DFT results

## gas-phase reaction [Ge(NEt2)2]2 → 2 Ge(NEt2)2
r2SCAN-D4//PBE0-D3(BJ) results
remark: not checked against measurements
reaction enthalpy for dissociation at 298 K: 63.4 kJ mol⁻¹

## LiTaO3 [R3c], LiNbO3-type structure, in compression along [2-1-10], other stresses relaxed
r2SCAN results
volumetric strain (expansion positive) under 12% compressive strain: -5.8 %
volumetric strain (expansion positive) under 14% compressive strain: -6.4 %
volumetric strain (expansion positive) under 15.4% compressive strain: -6.5 %
volumetric strain (expansion positive) under 16% compressive strain: -6.6 %
volumetric strain (expansion positive) under 17% compressive strain: -6.7 %
volumetric strain (expansion positive) under 18% compressive strain: -6.3 %

## amorphous In-Zn oxide (In:Zn = 2:1), In atom (neighbours O at 2.09, 2.10, 2.17, 2.22, 2.23 and 2.62 Å; nearest metal Zn at 2.97 Å; 5.44 Å from the defect) at an O vacancy (charge +1; the missing O was bonded to 2 In and 2 Zn; nearest metals In at 1.8 Å, Zn at 2.3 Å, Zn at 2.6 Å, In at 2.6 Å and Zn at 3.3 Å)
HSE06 on r2SCAN geometries results
remark: a learned potential made the glass; it may ionize in a larger cell; this form is never the stable one in HSE06
local s spin magnetization inside the PAW sphere: 0.002 electrons
on-site p spin magnetisation within the PAW radius: 0.000 electrons
n_d↑ − n_d↓ in the atom's PAW sphere: 0.000 electrons

## gaseous Al(SiH3)3, name: tris(silyl)aluminium
ωB97X-D3(BJ) results
aluminum–silicon distance (centre to ligand): 2.441 Å
min ∠Si-Al-Si: 119 °
largest angle subtended at Al by two Si atoms: 122 °

## gaseous BBr3(NCMe), name: (acetonitrile)tribromoboron
binary-encounter-Bethe (BEB) theory on Hartree-Fock orbitals with an ωB97M-V threshold results
remark: not checked against measurements
peak total electron-impact ionisation cross-section: 20.0 Å²
incident electron energy at maximum ionization cross section: 65 eV

## hafnon (HfSiO₄), V_Si center, charge +1, spin 3/2, about Cs symmetry, nucleus: O with 1 Si at 1.78 Å and 2 Hf at 2.20 to 2.29 Å, 4.59 Å from the atom with the most spin, mean of 2 alike
HSE06 results
remark: this charge is never the stable one; a lower, rearranged state exists; the state is in doubt; the ground state is unsure
spin-up minus spin-down p occupation in the atom's PAW sphere: 0.400 electrons

## gaseous SiMe2(iPr), name: isopropyldimethylsilicon
binary-encounter-Bethe (BEB) theory on Hartree-Fock orbitals with an ωB97M-V threshold results
remark: not checked against measurements
peak total electron-impact ionisation cross-section: 17.6 Å²
incident electron energy at maximum ionization cross section: 70 eV

## body-centered cubic Nb, Pt_Nb center
PBEsol results
remark: this method makes the host too soft in shear; this method missed its lab check
rate of change of formation energy with (110) in-plane biaxial tensile strain: 23 meV/%
dE_f/dε (uniaxial stress ∥ [100], tensile ε > 0): 14 meV/%